DFT results

the gas-phase dissociative electron attachment e⁻ + SbMe2(NHMe) → SbMe2⁻ + NHMe was studied in CCSD(T)//ωB97X-D3(BJ) (remark: not checked against measurements), where its thermochemical threshold energy at 0 K equals 1.64 eV.
Within r²SCAN+rVV10, the etch step *Hf + *OH + HCl(g) → *Hf-Cl + H2O(g) (HCl turning OH into H2O; once the site has reacted with 1 HCl) on bare amorphous HfO2 (1.19 nm² cell) (remark: one patch of a glass that a learned potential made) is found to have a length of the new Hf-Cl bond in the product of 2.59 Å.
Within transition-state theory on ωB97M-V//r²SCAN+rVV10, the reaction C2H3O2* + H2 → AcOH + H* at a full inhibitor layer of acetic acid (bound by AcOH + OH* → C2H3O2* + H2O; 4.1 per nm²) on amorphous TiO2 with 4.1 OH per nm² (1.46 nm² cell, gas at 10 Pa) (remark: r2SCAN+rVV10 missed its lab check on layers' densities and losses; a higher saddle may lie on the way; one patch of a glass that a learned potential made) is found to have a Arrhenius activation energy of the reaction from the adsorbed state (250 °C) of 1.90 eV, a log10 of the rate constant of the reaction from the adsorbed state in s⁻¹ (250 °C) of -6.8, a log10 of the reverse rate constant in s⁻¹ (250 °C) of 7.7 and a log10 of the reaction probability per collision (250 °C) of -19.8.
SiGe (F-43m) with P on 6.25% of the Si sites (1.5×10²¹ cm⁻³) (ordered alloy, periodic array of neutral dopants, at the undoped r2SCAN lattice, no spin-orbit coupling) was studied in TASK on r²SCAN geometries (remark: not checked against measurements), where its shift of the valence band edge on doping (aligned at the host's cores) equals -0.113 eV, its spectral weight kept by the valence band edge equals 98 %, its share of the valence band edge on P equals 2.8 %, its shift of the conduction band edge on doping (aligned at the host's cores) equals -0.131 eV, its spectral weight kept by the conduction band edge equals 96 % and its share of the conduction band edge on P equals 7.7 %.
Within rev-vdW-DF2, AlHCl2* → AlCl2* + H* on Cu(111) is found to have a Al-H distance in the transition state (breaking bond) of 2.07 Å, a magnitude of the transition state's imaginary frequency (rigid slab) of 359 cm-1 and a net Bader charge on the adsorbate in the transition state of 0.15 e.
Within DD-PBE0 on HSE06 geometries, Zr in an interstitial position in diamond cubic Si (charge +2, spin 1, about C3v symmetry, nucleus: Si with 4 Si at 2.35 to 2.36 Å, 5.97 Å from the atom with the most spin, mean of 3 alike) (remark: the isotropic part lacks core polarization) is found to have an isotropic ²⁹Si hyperfine coupling a of -6.18 MHz and an axial ²⁹Si hyperfine coupling b (A∥ = a + 2b) of -0.32 MHz.
Within HSE06 ΔSCF on r²SCAN+rVV10 geometries, a surface O atom (bonded to Si, and to Si of the adsorbate; 0.4 Å below the adsorbate-free surface's top heavy atom) beside the adsorbed product of the step O-H* + SiMe2(NMe2)2 → O-SiMe2(NMe2)* + HNMe2 on OH-terminated amorphous SiO2 (4.1 OH nm⁻²) (coverage 0.69 per nm²) (remark: its lab check passed, but had no case like this; one small patch, and a learned potential made the glass; the surface is metastable, as it has a lower form; the product may have lower forms) is found to have a core-level O 1s binding energy (from the vacuum level of the adsorbate-free surface, calibrated to one measured line) of 537.87 eV and a core-level O 1s binding-energy shift (relative to the substrate's own line) of -0.30 eV.
Within r²SCAN+rVV10//rev-vdW-DF2, the reaction Ru(Me-amd)(CO)* → Ru(CO)* + Me-amd* on Ru(0001) (Me-amd: N,N'-dimethylacetamidinate) (remark: this method puts whole depositions too far uphill) is found to have a reaction energy (each species adsorbed separately) of 0.22 eV.
the gas-phase dissociative electron attachment e⁻ + BMe2(NMe3) → BMe(NMe3) + CH3⁻ was studied in PBE0-D3(BJ)//ωB97X-D3(BJ) (remark: not checked against measurements), where its thermochemical threshold energy at 0 K equals 3.94 eV.
one Mo atom on free-standing monolayer 1H-MoS2 with a vacancy of one Mo and three of its S neighbours (cut from the upper face) was studied in RPBE on r²SCAN+rVV10 geometries (remark: not checked against measurements; a lower path may be missing; leaving the opening costs more), where its barrier to pass through the sheet from where it lands (from above) equals 1.37 eV and its barrier to pass through the sheet from where it lands (from below) equals 1.80 eV.
Within B3LYP-D4/C-PCM, the first transition state in the aqueous cleavage of the Si-N bond of Si(OH)3-NHSiH3 (a cluster model of silicon nitride) by F⁻ with NH4⁺ (3 further explicit waters, etchant at 1 mol/L, its parts already together, associative path; at this point: Si-F forms) is found to have a Si-N distance (bond to the leaving group) of 1.738 Å, a magnitude of the imaginary frequency of 126 cm-1, a Si-F distance (forming bond) of 2.182 Å and an angle between the forming bond and the bond to the leaving group of 79 degrees.
Within r²SCAN on r²SCAN+rVV10 geometries, 2H-phase MoSe2 (P63/mmc) with 3.12% Ta-for-Mo substitution (dopant concentration 5.0×10²⁰ cm⁻³) (bulk layered crystal, periodic array of neutral dopants, at the undoped r2SCAN+rVV10 lattice, no spin-orbit coupling) (remark: not checked against measurements) is found to have a number of free holes per dopant of 1.
Within RPBE//rev-vdW-DF2, Mo(NH2)Cp adsorbed on Mo/N-terminated β-Mo2N(001) (remark: the same calculation in rev-vdW-DF2 missed its lab check) is found to have a formation energy (against Mo(s), CH4(g), NH3(g) and H2(g)) of 5.74 eV.
An O atom (bonded to 1 In, 1 Ga and 2 Zn; 3.23 Å from the defect) at interstitial H (charge -1; as H on metal; nearest metals Ga at 1.6 Å, Zn at 1.8 Å, Zn at 2.9 Å, Ga at 3.1 Å and Zn at 3.5 Å) in InGaZnO4 in the amorphous state was studied in LAK on r²SCAN geometries (remark: such values missed their lab check; a learned potential made the glass; usually not the lowest form at this charge; includes a lasting rearrangement of the glass), where its quadrupole coupling C_Q of ¹⁷O equals -2.78 MHz.
Within r²SCAN, a hydroxyl's H at interstitial H (charge -1; with two electrons trapped on metals) in amorphous In-Ga-Zn oxide (In:Ga:Zn = 3:2:1) (remark: such values missed their lab check, which had only other elements; a learned potential made the glass; some sites may ionize in a larger cell; some sites include a lasting rearrangement of the glass; most sites are probably less stable than at charge +1) is found to have a size of the quadrupole coupling C_Q of ²H (mean over 8 sites) of 0.239 MHz, a size of the quadrupole coupling C_Q of ²H (lowest of 8 sites) of 0.139 MHz, a size of the quadrupole coupling C_Q of ²H (highest of 8 sites) of 0.278 MHz and a scatter (1σ) of the size of the quadrupole coupling C_Q of ²H (over 8 sites) of 0.049 MHz.
The band of the antisymmetric Ga-N stretch of NH bonded to three Ga (mixed with the skeletal bend at NH bonded to three Ga; one mode per cell) at the reacting site before the step H* + H* → H2(g) (at two bonded surface atoms (Ga-H and N-H)) on otherwise clean GaN(10-10) (1.3 nm² cell) was studied in r²SCAN+rVV10 (remark: less sure, as it couples to atoms that were held), where its share of the named motion in the band equals 53 %.
the gas-phase dissociative electron attachment e⁻ + SiI(NMe2) → Si(NMe2)⁻ + I was studied in r²SCAN-D4//ωB97X-D3(BJ) (remark: not checked against measurements; a ground state's spin is unsure), where its thermochemical threshold energy at 0 K equals 2.70 eV.
Sc-substituted wurtzite AlN (4.17% cation-site substitution) (stress-free, one quasi-random Al46Sc2N48 cell) was studied in GGA-PBEsol, where its longitudinal sound speed along c at open circuit equals 10.50 km/s.
An O atom (bonded to 2 In and 1 Ga at 1.86 to 2.12 Å) in a-InGaZnO (In:Ga:Zn = 2:2:1) (defect-free, quenched sample 1) was studied in LAK on r²SCAN geometries (remark: such values missed their lab check; a learned potential made the glass), where its quadrupole coupling C_Q of ¹⁷O equals 5.17 MHz.
Within r²SCAN + Boltzmann transport with a constant mean free path, LaNiIn4 in Cmcm (r2SCAN structure, axes a < c < b) (remark: not checked against measurements) is found to have a transverse orbital magnetoresistance Δρ/ρ (averaged over three axes, with field times mean free path at 100 T nm) of 3.0 %, a transverse orbital magnetoresistance Δρ/ρ (averaged over three axes, with field times mean free path at 1000 T nm) of 60 %, a longitudinal orbital magnetoresistance Δρ/ρ (averaged over three axes, with field times mean free path at 100 T nm) of 1.5 % and a longitudinal orbital magnetoresistance Δρ/ρ (averaged over three axes, with field times mean free path at 1000 T nm) of 21 %.
o-HfO2:Si (Pca2₁, 6.25% of cations) with the dopants filling successive neighbouring cation planes stacked along [010] (stress-free, Hf30Si2O64 cell) was studied in HSE06 (remark: not checked against measurements; the polar phase is strongly distorted), where its lattice constant a equals 5.254 Å, its lattice constant b equals 5.030 Å and its lattice constant c equals 5.054 Å.
the gas-phase dissociative ionization e⁻ + ScMe2(OH) → ScMe2⁺ + OH + 2 e⁻ was studied in B2GP-PLYP-D3(BJ)//ωB97X-D3(BJ) (remark: not checked against measurements), where its thermochemical threshold energy at 0 K equals 11.64 eV.
Within r²SCAN+rVV10, tetragonal (P42/nmc) ZrO2 co-doped with 6.25 at.% La and 6.25 at.% V (cation basis) (stress-free, one quasi-random Zr28La2V2O64 cell) (remark: this method missed its lab check) is found to have a mean static permittivity (at fixed strain) of 37.8, a lowest principal static permittivity (at fixed strain) of 24.2, a middle principal static permittivity (at fixed strain) of 44.0 and a highest principal static permittivity (at fixed strain) of 45.1.
Within RPBE at r²SCAN's lattice, C on Al's site next to Ga on Al's site in α-Al2O3 in R-3c (charge +1, C1 symmetry) is found to have a mean distance from C to 3 O neighbours (for the defect's C) of 1.305 Å.